DFT results

PBEsol run on InGaPSb (P3m1, No. 156), -2% (0001) biaxial strain finished: DOS within ~0.2 eV of EF = 0.217 states/eV per atom, Fermi-surface average of vF = 3.829 10⁵ m/s, total energy per atom referenced to zero strain = 6.728 meV per atom, mean in-plane stress σ∥ (positive = tensile) = -1.975 GPa
AM05 run on Ga4AlN2As3 (R3m, No. 160), with the lattice vectors of Ga4AlN2P3 finished: DOS within ~0.2 eV of EF = 0.097 states/eV per atom
LDA (VWN) run on CaAl2GaSi (I4mm, No. 107) finished: DOS within ~0.2 eV of EF = 0.449 states/eV per atom
r2SCAN+SOC run on ZrPdCuSn (F-43m) finished: DOS within ~0.2 eV of EF = 0.338 states/eV per atom, Fermi-surface average of vF = 6.756 10⁵ m/s
HSE06 run on La4CuIn (P4/mmm) (remark: doubtful: it relaxed to a cell whose proportions differ from the given one's by over 8%) finished: DOS within ~0.2 eV of EF = 0.843 states/eV per atom
HSE06 run on NbCu3 (I4/mmm) finished: DOS within ~0.2 eV of EF = 0.243 states/eV per atom, Fermi-surface average of vF = 5.068 10⁵ m/s
WC+SOC run on BaPt3Cu2 (P6/mmm, No. 191) finished: DOS within ~0.2 eV of EF = 0.539 states/eV per atom
LDA run on YGaSi2 (P4/mmm, No. 123) finished: DOS within ~0.2 eV of EF = 0.381 states/eV per atom
AM05 run on HfPt2 (Cmcm, No. 63) finished: DOS within ~0.2 eV of EF = 0.643 states/eV per atom
HISS run on Ti2Rh (I4/mmm), -3.6% biaxial strain in the (001) plane (remark: doubtful: the average over energy may be far from the value at the Fermi level itself, and can even change the other way) finished: DOS within ~0.2 eV of EF = 0.347 states/eV per atom
PBEsol run on Cu2Al3 (P-3m1, No. 164) finished: DOS within ~0.2 eV of EF = 0.263 states/eV per atom, G_VRH = 49.91 GPa, VRH-averaged elastic modulus E = 130.3 GPa, C11 = 186.9 GPa, C12 = 87.88 GPa, C13 = 56.56 GPa
WC run on CaAuInGa (C2/m, No. 12), 4.5 GPa finished: DOS within ~0.2 eV of EF = 0.303 states/eV per atom